Li2CdGe (space group P4/nmm) | G₀W₀@HSE06 with spin-orbit coupling | signed inversion gap at the G0W0 level (negative when bands are inverted): 0.13 eV | classification margin from one-shot GW: 0.13 eV
V6Si2AsSe6 (space group P1) | r2SCAN | ΔHf: -0.6 eV atom⁻¹
AgGeSiTe4 (space group P2/c) | r²SCAN+rVV10 | ΔHf: 0.0 eV atom⁻¹
MnFeAl2 (space group Fm-3m), treated as non-magnetic | r2SCAN | ΔHf: 0.1 eV atom⁻¹
Fe2TiO5 (space group Pm) | r²SCAN+U | largest atomic magnetic moment: 3.70 Bohr magnetons | saturation magnetisation μ_0M_s: 0.00 T | energetic preference for ferromagnetism over the lowest-lying alternative ordering: -210 meV per magnetic atom
NiSc2O5 (space group P-1) | HSE06 | theoretical minimum direct band gap: 2.02 eV | crystallographic density Dx: 4.20 g/cc
Ga2Ge2O6(C2O6) (space group C2/c) | r²SCAN+rVV10 | ΔHf: -1.6 eV atom⁻¹
Gd2RuO5 (space group P42/m) | r2SCAN | ΔHf: -2.8 eV atom⁻¹
NiAs-type NiS, transition: Néel | HSE06 fit to orders, Monte Carlo | Néel temperature TN from a fit to HSE06 energies of magnetic orderings: 756 K [experiment: Néel temperature = 265 K (B8 (NiAs type), single crystal, coincides with semiconductor-metal transition)]
BaHg2(AsO4)2 (space group P-1), (1-11) surface | r2SCAN | surface energy: 0.4 J/m^2
Ca2UO5 (space group P21/c) | r2SCAN | crystallographic density Dx: 5.67 g/cc | E_coh: 6.40 eV atom⁻¹ [experiment: density = 5.55 g/cm³ (294.65 K)]
K6MgSi8 (space group Pa-3) | r2SCAN | theoretical E_gap: 2.3 eV
ZrFe2Ge2(105) slab (space group I4/mmm) | r2SCAN | surface energy: 1.4 J/m^2
Sr2VO4F (space group Pbca) | r2SCAN | volume: 16 Å3/atom
La6Gd2O11 (space group P-3m1), (0001) surface | r2SCAN | surface energy: 0.7 J/m^2
LuB3O6 (space group Pca21) | r2SCAN | electronic part of the relative permittivity at the r²SCAN level: 3.38
ZnAl2B2ON4 (space group P21) | r2SCAN | volume: 11 Å3/atom
Sr2ZnGeS5 (space group Pbca) | r2SCAN | crystallographic density Dx: 3.70 g/cc | E_hull (compound itself excluded from the hull): 14 meV atom⁻¹ | E_coh: 4.11 eV atom⁻¹
ScZn2Ge3 (space group P3m1) | PET-MAD, harmonic, on a structure that the potential relaxed and DFT didn't | lowest zone-center optical phonon frequency (MLIP, imaginary shown as negative): 6 cm-1 | maximum phonon frequency at Γ from a machine-learned interatomic potential (no NAC): 281 cm-1 | lowest phonon frequency at cell-doubling wavevectors from a machine-learning potential (negative if imaginary): -69 cm-1 | imaginary soft-mode frequency from an ML potential (most negative value, 0 if none): -69 cm-1 | highest phonon frequency from a machine-learned interatomic potential: 289 cm-1
La3Mn2N5 (space group Immm) | r2SCAN | volume: 15 Å3/atom
CuRuO3 (space group Im-3) | r²SCAN+U | ΔHf: -1.0 eV atom⁻¹
ScCrTaO7 (space group P1) | r²SCAN+rVV10 | ΔHf: -2.8 eV atom⁻¹
BiMnRhSe4 (space group C2/m) | r²SCAN+rVV10 | crystallographic density Dx: 7.52 g/cc | E_hull (compound itself excluded from the hull): 58 meV atom⁻¹ | E_coh: 3.79 eV atom⁻¹
Ge3As2Se3 (space group R3m) | r²SCAN+rVV10 | crystallographic density Dx: 5.44 g/cc | E_hull (compound itself excluded from the hull): 76 meV atom⁻¹ | E_coh: 3.44 eV atom⁻¹ | density of states at the Fermi level: 0.05 per eV per atom